## CsPdO6I in P312, neutral Cs interstitial, 27-atom cell
r2SCAN+rVV10 results
total spin moment m_s of the cell: 1 μB
largest atomic spin magnetic moment: 0.281 μB

## Rb2PdO2 in Immm, F substituting for O, 1 in 14
DFT (PBEsol) results
total spin moment m_s of the cell: 1 μB
largest atomic spin magnetic moment: 0.472 μB

## rhombohedral LiSr₃TaO₆ in R-3c, point defect Cd_Li, substitution level 1/4
r2SCAN+D3(BJ)-ATM results
total spin moment m_s of the cell: 1 μB
largest atomic spin magnetic moment: 0.215 μB

## rhombohedral InMn₂GaO₆ in R3, point defect Pb_Ga, substitution level 1/4
mBEEF results
total spin moment m_s of the cell: 31 μB
largest atomic spin magnetic moment: 4.129 μB

## wurtz-stannite Ag₂CdSiS₄, point defect Bi_Cd, substitution level 1/4
r2SCAN meta-GGA results
total spin moment m_s of the cell: 1 μB
largest atomic spin magnetic moment: 0.341 μB

## monoclinic CrTi₃C₃N in Cm, point defect V_N⁰, 32-atom supercell
HISS results
total spin moment m_s of the cell: 0.271 μB
largest atomic spin magnetic moment: 2.312 μB

## monoclinic CsVP₂S₇ in C2, point defect S_P⁰, 33-atom supercell
r2SCAN meta-GGA results
total spin moment m_s of the cell: 5 μB
largest atomic spin magnetic moment: 1.778 μB

## orthorhombic In₃Al₃B₂N₈ in Cmm2, point defect V_Al⁰ (site 2 of 2), 32-atom supercell
OFR2 results
total spin moment m_s of the cell: 3 μB
largest atomic spin magnetic moment: 0.466 μB

## tetragonal Nb₄Co₅Sb₅ in I-4, point defect Co_Sb⁰ (9-fold site), 28-atom supercell
TM results
total spin moment m_s of the cell: 3.998 μB
largest atomic spin magnetic moment: 2.049 μB

## cubic Co₄B₆O₁₃ in I-43m, point defect N_O (4-fold site), substitution level 1/26
r2SCAN meta-GGA results
remark: not the ground state; doubtful: the run may have ended in a false, metastable or unconverged electronic or spin state
total spin moment m_s of the cell: 25 μB
largest atomic spin magnetic moment: 2.643 μB

## cubic NiTl₂OsO₆ in Fm-3m, point defect V_O⁰, 40-atom supercell
DFT (PBEsol) results
remark: not the ground state; doubtful: the moment doesn't fit the electron count, so bands are partly filled on this k-mesh
total spin moment m_s of the cell: 5.899 μB
largest atomic spin magnetic moment: 1.567 μB

## monoclinic Ta₂W₂Se₇Te in Pm, point defect Fe_Ta (next to 5 Se and 1 Te), substitution level 1/4
HSE06 hybrid DFT results
remark: doubtful
total spin moment m_s of the cell: 1.004 μB

## rhombohedral InAl₃As₂Sb₂ in R3m, point defect Sb_In⁰, 32-atom supercell
DFT (PBEsol) results
remark: doubtful
total spin moment m_s of the cell: 0.128 μB
largest atomic spin magnetic moment: 0.022 μB

## trigonal SnPtS₄ in P-3m1, point defect Snᵢ⁰, 36-atom supercell
r2SCAN+D3(BJ) results
remark: doubtful: the moment doesn't fit the electron count, so bands are partly filled on this k-mesh
total spin moment m_s of the cell: 1.08 μB
largest atomic spin magnetic moment: 0.062 μB

## alpha-nickel molybdate in C2/m, point defect Fe_Ni (site 2 of 2), substitution level 1/4
vdW-DF-cx+U results
total spin moment m_s of the cell: 10 μB
largest atomic spin magnetic moment: 3.722 μB

## tetragonal yttrium fluoroselenide (YSeF) in P4/nmm, point defect V_Se⁰, 24-atom supercell
r2SCAN meta-GGA results
total spin moment m_s of the cell: 0.074 μB
largest atomic spin magnetic moment: 0.004 μB